amorphous oxide with a metal composition of In:Ga:Zn = 1:3:6, O atom (neighbours Zn at 1.92 Å (which has 4 O), Zn at 1.94 Å (4 O), In at 2.02 Å (4 O)), defect-free quenched configuration #7, spectral broadening 1 eV, measured ZnO peak used as the energy calibration standard
functional: LAK with a full core hole on r²SCAN geometries
remark: such values missed their lab check; a learned potential made the glass
O K-edge onset energy (σ = 0.25 Mb): 531.35 eV
center of gravity of the O K-edge absorption from 528 to 548 eV: 538.35 eV
energy position of peak 1 of 3 in the O K-edge X-ray absorption near-edge structure: 533.3 eV
hν at the 2nd of 3 O K-edge absorption maxima: 535.3 eV
energy position of peak 3 of 3 in the O K-edge absorption spectrum: 543.1 eV

amorphous oxide with a metal composition of In:Ga:Zn = 3:1:1, O atom (of a hydroxyl; neighbours Zn at 1.96 Å (which has 4 O), Zn at 2.06 Å (4 O), In at 2.22 Å (6 O); H at 0.984 Å; 0.98 Å from the defect) at interstitial H (charge +1; as a hydroxyl; nearest metals Zn at 2.4 Å, Zn at 2.4 Å, In at 2.7 Å, In at 2.9 Å and Ga at 3.0 Å), convolved with a 1 eV broadening function, energies calibrated on the observed peak of ZnO
functional: r²SCAN with a full core hole
remark: such values missed their lab check; a learned potential made the glass
O K-edge onset energy (σ = 0.25 Mb): 533.85 eV
center of gravity of the O K-edge absorption from 528 to 548 eV: 539.64 eV
energy position of peak 1 of 3 in the O K-edge X-ray absorption near-edge structure: 536.2 eV
hν at the 2nd of 3 O K-edge absorption maxima: 538.3 eV
energy position of peak 3 of 3 in the O K-edge absorption spectrum: 546.9 eV

non-crystalline In-Ga oxide of metal composition In:Ga = 2:1, O atom (neighbours Ga at 2.00 Å (which has 6 O), In at 2.09 Å (6 O), In at 2.14 Å (6 O), In at 2.24 Å (6 O)), defect-free quenched configuration #3, spectral broadening 1 eV, measured ZnO peak used as the energy calibration standard
functional: r²SCAN with half a core hole
remark: such values missed their lab check; a learned potential made the glass
O K-edge onset energy (σ = 0.25 Mb): 531.98 eV
center of gravity of the O K-edge absorption from 528 to 548 eV: 539.04 eV
energy position of peak 1 of 2 in the O K-edge X-ray absorption near-edge structure: 533.8 eV
hν at the 2nd of 2 O K-edge absorption maxima: 540.8 eV

amorphous InGaZnO4 (cooled at 270 K/ps), O atom (neighbours Ga at 1.98 Å (which has 5 O), In at 2.07 Å (4 O), In at 2.08 Å (5 O); 3.18 Å from the defect) at an O vacancy (charge +2; the missing O was bonded to 2 In, 1 Ga and 1 Zn; nearest metals In at 2.3 Å, Zn at 2.5 Å, In at 3.0 Å, Ga at 3.3 Å and Ga at 3.4 Å), 1 eV broadening, energy scale calibrated to ZnO's measured peak
functional: r²SCAN with half a core hole
remark: such values missed their lab check; a learned potential made the glass; includes a lasting rearrangement of the glass
O K-edge onset energy (σ = 0.25 Mb): 531.23 eV
center of gravity of the O K-edge absorption from 528 to 548 eV: 538.60 eV
energy position of peak 1 of 4 in the O K-edge X-ray absorption near-edge structure: 533.1 eV
hν at the 2nd of 4 O K-edge absorption maxima: 534.9 eV
energy position of peak 3 of 4 in the O K-edge absorption spectrum: 540.3 eV
X-ray absorption peak energy Ep (O K edge, 4th of 4 peaks): 543.9 eV

amorphous oxide with a metal composition of In:Ga:Zn = 1:1:2, O atom (neighbours Ga at 1.79 Å (which has 4 O), Ga at 1.80 Å (4 O)), defect-free quenched configuration #7, spectral broadening 1 eV, measured ZnO peak used as the energy calibration standard
functional: r²SCAN with a full core hole
remark: such values missed their lab check; a learned potential made the glass
O K-edge onset energy (σ = 0.25 Mb): 531.75 eV
center of gravity of the O K-edge absorption from 528 to 548 eV: 538.34 eV
energy position of peak 1 of 2 in the O K-edge X-ray absorption near-edge structure: 534.6 eV
hν at the 2nd of 2 O K-edge absorption maxima: 544.3 eV

non-crystalline Ga-Zn oxide of metal composition Ga:Zn = 1:1, O atom (neighbours Ga at 1.86 Å (which has 4 O), Ga at 1.90 Å (4 O), Zn at 1.93 Å (4 O)), defect-free quenched configuration #7, spectral broadening 1 eV, measured ZnO peak used as the energy calibration standard
functional: r²SCAN with a full core hole
remark: such values missed their lab check; a learned potential made the glass
O K-edge onset energy (σ = 0.25 Mb): 532.76 eV
center of gravity of the O K-edge absorption from 528 to 548 eV: 538.59 eV
energy position of peak 1 of 2 in the O K-edge X-ray absorption near-edge structure: 535.0 eV
hν at the 2nd of 2 O K-edge absorption maxima: 538.0 eV

non-crystalline Ga-Zn oxide of metal composition Ga:Zn = 2:1, mean spectrum of 8 random O atoms, defect-free quenched configuration #8, spectral broadening 1 eV, measured ZnO peak used as the energy calibration standard
functional: r²SCAN with a full core hole
remark: such values missed their lab check; a learned potential made the glass
O K-edge onset energy (σ = 0.25 Mb): 532.61 eV
center of gravity of the O K-edge absorption from 528 to 548 eV: 538.77 eV
O K-edge XAS peak position (only peak): 535.0 eV

amorphous oxide with a metal composition of In:Ga:Zn = 2:1:2, O atom (neighbours Ga at 1.86 Å (which has 5 O), Zn at 1.89 Å (5 O), Zn at 1.90 Å (4 O); 3.94 Å from the defect) at an O vacancy (charge +2; the missing O was bonded to 3 In and 1 Zn; nearest metals Zn at 2.0 Å, In at 2.2 Å, In at 2.6 Å, Zn at 2.8 Å and In at 3.2 Å), convolved with a 1 eV broadening function, energies calibrated on the observed peak of ZnO
functional: r²SCAN with half a core hole
remark: such values missed their lab check; a learned potential made the glass
O K-edge onset energy (σ = 0.25 Mb): 532.37 eV
center of gravity of the O K-edge absorption from 528 to 548 eV: 539.30 eV
energy position of peak 1 of 6 in the O K-edge X-ray absorption near-edge structure: 534.7 eV
hν at the 2nd of 6 O K-edge absorption maxima: 536.5 eV
energy position of peak 3 of 6 in the O K-edge absorption spectrum: 538.8 eV
X-ray absorption peak energy Ep (O K edge, 4th of 6 peaks): 541.1 eV

am-Ga2O3, O atom (of a hydroxyl; neighbours Ga at 1.87 Å (which has 4 O), Ga at 1.98 Å (5 O); H at 0.983 Å; 0.98 Å from the defect) at interstitial H (charge +1; as a hydroxyl; nearest metals Ga at 2.4 Å, Ga at 2.5 Å, Ga at 2.8 Å, Ga at 3.0 Å and Ga at 3.1 Å), convolved with a 1 eV broadening function, energies calibrated on the observed peak of ZnO
functional: r²SCAN with half a core hole
remark: such values missed their lab check; a learned potential made the glass; includes a lasting rearrangement of the glass
O K-edge onset energy (σ = 0.25 Mb): 534.01 eV
center of gravity of the O K-edge absorption from 528 to 548 eV: 540.73 eV
energy position of peak 1 of 4 in the O K-edge X-ray absorption near-edge structure: 535.7 eV
hν at the 2nd of 4 O K-edge absorption maxima: 538.8 eV
energy position of peak 3 of 4 in the O K-edge absorption spectrum: 540.8 eV
X-ray absorption peak energy Ep (O K edge, 4th of 4 peaks): 547.0 eV

amorphous oxide with a metal composition of In:Ga:Zn = 2:1:1, O atom (neighbours Ga at 1.92 Å (which has 3 O), In at 2.15 Å (5 O), In at 2.23 Å (6 O), In at 2.39 Å (6 O); 3.2 Å from the defect) at an O vacancy (charge 0; the missing O was bonded to 1 In, 1 Ga and 1 Zn; nearest metals Ga at 1.5 Å, In at 1.9 Å, Zn at 2.5 Å, Ga at 3.4 Å and Zn at 3.5 Å), convolved with a 1 eV broadening function, energies calibrated on the observed peak of ZnO
functional: LAK with a full core hole on r²SCAN geometries
remark: such values missed their lab check; a learned potential made the glass
O K-edge onset energy (σ = 0.25 Mb): 531.45 eV
center of gravity of the O K-edge absorption from 528 to 548 eV: 538.44 eV
energy position of peak 1 of 3 in the O K-edge X-ray absorption near-edge structure: 533.7 eV
hν at the 2nd of 3 O K-edge absorption maxima: 537.9 eV
energy position of peak 3 of 3 in the O K-edge absorption spectrum: 545.9 eV

amorphous oxide with a metal composition of In:Ga:Zn = 2:3:1, O atom (neighbours Ga at 1.98 Å (which has 5 O), Zn at 2.04 Å (4 O), In at 2.11 Å (5 O), Ga at 2.21 Å (5 O)), 1 eV broadening applied, energies calibrated with the experimental ZnO peak, for defect-free quenched realization 7 after reorganising to a lower-energy structure
functional: r²SCAN with half a core hole
remark: such values missed their lab check; a learned potential made the glass
O K-edge onset energy (σ = 0.25 Mb): 531.66 eV
center of gravity of the O K-edge absorption from 528 to 548 eV: 538.91 eV
energy position of peak 1 of 3 in the O K-edge X-ray absorption near-edge structure: 534.1 eV
hν at the 2nd of 3 O K-edge absorption maxima: 537.5 eV
energy position of peak 3 of 3 in the O K-edge absorption spectrum: 539.7 eV

amorphous oxide with a metal composition of In:Ga:Zn = 3:1:2, O atom (neighbours Ga at 1.86 Å (which has 4 O), In at 2.09 Å (5 O), In at 2.13 Å (5 O)), defect-free quenched configuration #5, spectral broadening 1 eV, measured ZnO peak used as the energy calibration standard
functional: r²SCAN with half a core hole
remark: such values missed their lab check; a learned potential made the glass
O K-edge onset energy (σ = 0.25 Mb): 531.64 eV
center of gravity of the O K-edge absorption from 528 to 548 eV: 538.71 eV
energy position of peak 1 of 3 in the O K-edge X-ray absorption near-edge structure: 535.0 eV
hν at the 2nd of 3 O K-edge absorption maxima: 537.3 eV
energy position of peak 3 of 3 in the O K-edge absorption spectrum: 540.0 eV

amorphous In-Ga-Zn oxide (In:Ga:Zn = 1:2:1), O atom (neighbours Ga at 1.77 Å (which has 3 O), Zn at 1.98 Å (4 O), In at 2.10 Å (5 O); 3.03 Å from the defect) at an O vacancy (charge 0; the missing O was bonded to 1 In and 2 Ga; nearest metals Ga at 1.6 Å, In at 1.9 Å, Ga at 2.4 Å, Zn at 2.8 Å and In at 3.6 Å), 1 eV broadening, energy scale calibrated to ZnO's measured peak
functional: r²SCAN with a full core hole
remark: such values missed their lab check; a learned potential made the glass
O K-edge onset energy (σ = 0.25 Mb): 531.55 eV
center of gravity of the O K-edge absorption from 528 to 548 eV: 538.71 eV
energy position of peak 1 of 3 in the O K-edge X-ray absorption near-edge structure: 532.9 eV
hν at the 2nd of 3 O K-edge absorption maxima: 537.6 eV
energy position of peak 3 of 3 in the O K-edge absorption spectrum: 546.7 eV

amorphous In-Ga oxide (In:Ga = 1:2), O atom (neighbours Ga at 1.84 Å (which has 5 O), Ga at 1.85 Å (4 O), In at 2.15 Å (6 O)), defect-free, quenched sample 7, 1 eV broadening, energy scale calibrated to ZnO's measured peak
functional: r²SCAN with a full core hole
remark: such values missed their lab check; a learned potential made the glass
O K-edge onset energy (σ = 0.25 Mb): 532.65 eV
center of gravity of the O K-edge absorption from 528 to 548 eV: 538.69 eV
energy position of peak 1 of 3 in the O K-edge X-ray absorption near-edge structure: 534.3 eV
hν at the 2nd of 3 O K-edge absorption maxima: 537.7 eV
energy position of peak 3 of 3 in the O K-edge absorption spectrum: 541.5 eV

amorphous oxide with a metal composition of In:Ga:Zn = 1:3:2, O atom (neighbours Ga at 1.85 Å (which has 4 O), Zn at 1.88 Å (4 O), Ga at 1.92 Å (4 O)), defect-free quenched configuration #8, spectral broadening 1 eV, measured ZnO peak used as the energy calibration standard
functional: LAK with a full core hole on r²SCAN geometries
remark: such values missed their lab check; a learned potential made the glass
O K-edge onset energy (σ = 0.25 Mb): 532.83 eV
center of gravity of the O K-edge absorption from 528 to 548 eV: 538.63 eV
energy position of peak 1 of 3 in the O K-edge X-ray absorption near-edge structure: 534.9 eV
hν at the 2nd of 3 O K-edge absorption maxima: 537.9 eV
energy position of peak 3 of 3 in the O K-edge absorption spectrum: 545.1 eV

amorphous oxide with a metal composition of In:Ga:Zn = 2:1:3, O atom (of a hydroxyl; neighbours Ga at 1.90 Å (which has 4 O), In at 2.61 Å (6 O); H at 0.984 Å; 0.98 Å from the defect) at interstitial H (charge +1; as a hydroxyl; nearest metals Ga at 2.4 Å, In at 2.6 Å, In at 2.7 Å, In at 2.8 Å and In at 3.1 Å), convolved with a 1 eV broadening function, energies calibrated on the observed peak of ZnO
functional: r²SCAN with half a core hole
remark: such values missed their lab check; a learned potential made the glass
O K-edge onset energy (σ = 0.25 Mb): 532.94 eV
center of gravity of the O K-edge absorption from 528 to 548 eV: 539.84 eV
energy position of peak 1 of 2 in the O K-edge X-ray absorption near-edge structure: 540.4 eV
hν at the 2nd of 2 O K-edge absorption maxima: 546.1 eV

non-crystalline Ga-Zn oxide of metal composition Ga:Zn = 5:1, O atom (neighbours Ga at 1.79 Å (which has 4 O), Ga at 1.93 Å (5 O), Zn at 2.00 Å (4 O)), defect-free quenched configuration #8, spectral broadening 1 eV, measured ZnO peak used as the energy calibration standard
functional: r²SCAN with half a core hole
remark: such values missed their lab check; a learned potential made the glass
O K-edge onset energy (σ = 0.25 Mb): 532.50 eV
center of gravity of the O K-edge absorption from 528 to 548 eV: 538.96 eV
energy position of peak 1 of 3 in the O K-edge X-ray absorption near-edge structure: 534.8 eV
hν at the 2nd of 3 O K-edge absorption maxima: 536.7 eV
energy position of peak 3 of 3 in the O K-edge absorption spectrum: 540.9 eV

amorphous In-Zn oxide (In:Zn = 2:1), O atom (neighbours Zn at 2.03 Å (which has 4 O), Zn at 2.10 Å (5 O), In at 2.10 Å (5 O), In at 2.10 Å (6 O)), defect-free, quenched sample 1, 1 eV broadening, energy scale calibrated to ZnO's measured peak
functional: r²SCAN with a full core hole
remark: such values missed their lab check; a learned potential made the glass
O K-edge onset energy (σ = 0.25 Mb): 531.29 eV
center of gravity of the O K-edge absorption from 528 to 548 eV: 538.69 eV
energy position of peak 1 of 4 in the O K-edge X-ray absorption near-edge structure: 533.1 eV
hν at the 2nd of 4 O K-edge absorption maxima: 538.0 eV
energy position of peak 3 of 4 in the O K-edge absorption spectrum: 541.1 eV
X-ray absorption peak energy Ep (O K edge, 4th of 4 peaks): 544.2 eV

non-crystalline Ga-Zn oxide of metal composition Ga:Zn = 1:2, O atom (neighbours Ga at 1.87 Å (which has 4 O), Zn at 1.93 Å (4 O), Zn at 2.00 Å (5 O), Zn at 2.01 Å (4 O)), defect-free quenched configuration #2, spectral broadening 1 eV, measured ZnO peak used as the energy calibration standard
functional: r²SCAN with half a core hole
remark: such values missed their lab check; a learned potential made the glass
O K-edge onset energy (σ = 0.25 Mb): 532.99 eV
center of gravity of the O K-edge absorption from 528 to 548 eV: 539.31 eV
energy position of peak 1 of 3 in the O K-edge X-ray absorption near-edge structure: 534.8 eV
hν at the 2nd of 3 O K-edge absorption maxima: 537.8 eV
energy position of peak 3 of 3 in the O K-edge absorption spectrum: 546.4 eV

non-crystalline In-Ga oxide of metal composition In:Ga = 1:5, O atom (neighbours Ga at 1.85 Å (which has 4 O), Ga at 1.92 Å (5 O), Ga at 1.98 Å (5 O)), defect-free quenched configuration #1, spectral broadening 1 eV, measured ZnO peak used as the energy calibration standard
functional: r²SCAN with half a core hole
remark: such values missed their lab check; a learned potential made the glass
O K-edge onset energy (σ = 0.25 Mb): 532.54 eV
center of gravity of the O K-edge absorption from 528 to 548 eV: 539.37 eV
energy position of peak 1 of 3 in the O K-edge X-ray absorption near-edge structure: 534.5 eV
hν at the 2nd of 3 O K-edge absorption maxima: 538.6 eV
energy position of peak 3 of 3 in the O K-edge absorption spectrum: 542.9 eV

non-crystalline In-Zn oxide of metal composition In:Zn = 1:1, O atom (neighbours Zn at 2.10 Å (which has 4 O), In at 2.19 Å (5 O), Zn at 2.21 Å (5 O), In at 2.30 Å (6 O); 2.35 Å from the defect) at an O vacancy (charge +2; the missing O was bonded to 2 In and 2 Zn; nearest metals Zn at 2.1 Å, In at 2.3 Å, Zn at 2.5 Å, In at 3.0 Å and In at 3.6 Å), convolved with a 1 eV broadening function, energies calibrated on the observed peak of ZnO
functional: LAK with a full core hole on r²SCAN geometries
remark: such values missed their lab check; a learned potential made the glass; includes a lasting rearrangement of the glass
O K-edge onset energy (σ = 0.25 Mb): 531.03 eV
center of gravity of the O K-edge absorption from 528 to 548 eV: 537.82 eV
energy position of peak 1 of 2 in the O K-edge X-ray absorption near-edge structure: 532.8 eV
hν at the 2nd of 2 O K-edge absorption maxima: 539.3 eV

non-crystalline In-Zn oxide of metal composition In:Zn = 5:1, O atom (of a hydroxyl; neighbours In at 2.24 Å (which has 6 O), In at 2.37 Å (6 O), In at 2.46 Å (6 O); H at 0.971 Å; 0.97 Å from the defect) at interstitial H (charge +1; as a hydroxyl; nearest metals In at 2.7 Å, Zn at 2.7 Å, In at 2.8 Å, In at 2.9 Å and In at 3.2 Å), convolved with a 1 eV broadening function, energies calibrated on the observed peak of ZnO
functional: LAK with a full core hole on r²SCAN geometries
remark: such values missed their lab check; a learned potential made the glass; includes a lasting rearrangement of the glass
O K-edge onset energy (σ = 0.25 Mb): 532.98 eV
center of gravity of the O K-edge absorption from 528 to 548 eV: 538.84 eV
energy position of peak 1 of 2 in the O K-edge X-ray absorption near-edge structure: 535.2 eV
hν at the 2nd of 2 O K-edge absorption maxima: 539.3 eV

non-crystalline In-Ga oxide of metal composition In:Ga = 3:1, O atom (of a hydroxyl; neighbours In at 2.24 Å (which has 6 O), In at 2.40 Å (6 O), In at 2.47 Å (6 O); H at 0.977 Å; 0.98 Å from the defect) at interstitial H (charge +1; as a hydroxyl; nearest metals In at 2.4 Å, In at 2.6 Å, In at 2.6 Å, In at 2.8 Å and In at 2.9 Å), convolved with a 1 eV broadening function, energies calibrated on the observed peak of ZnO
functional: LAK with a full core hole on r²SCAN geometries
remark: such values missed their lab check; a learned potential made the glass
O K-edge onset energy (σ = 0.25 Mb): 532.89 eV
center of gravity of the O K-edge absorption from 528 to 548 eV: 538.94 eV
energy position of peak 1 of 4 in the O K-edge X-ray absorption near-edge structure: 534.4 eV
hν at the 2nd of 4 O K-edge absorption maxima: 537.7 eV
energy position of peak 3 of 4 in the O K-edge absorption spectrum: 540.5 eV
X-ray absorption peak energy Ep (O K edge, 4th of 4 peaks): 544.3 eV

amorphous In-Zn oxide (In:Zn = 1:2), O atom (neighbours Zn at 1.88 Å (which has 3 O), Zn at 1.99 Å (4 O), Zn at 2.14 Å (4 O), In at 2.20 Å (6 O); 3.05 Å from the defect) at an O vacancy (charge +2; the missing O was bonded to 4 Zn; nearest metals Zn at 2.0 Å, Zn at 2.1 Å, Zn at 2.3 Å, Zn at 2.5 Å and Zn at 3.5 Å), 1 eV broadening, energy scale calibrated to ZnO's measured peak
functional: LAK with a full core hole on r²SCAN geometries
remark: such values missed their lab check; a learned potential made the glass; includes a lasting rearrangement of the glass
O K-edge onset energy (σ = 0.25 Mb): 531.40 eV
center of gravity of the O K-edge absorption from 528 to 548 eV: 538.35 eV
energy position of peak 1 of 3 in the O K-edge X-ray absorption near-edge structure: 534.6 eV
hν at the 2nd of 3 O K-edge absorption maxima: 538.8 eV
energy position of peak 3 of 3 in the O K-edge absorption spectrum: 545.8 eV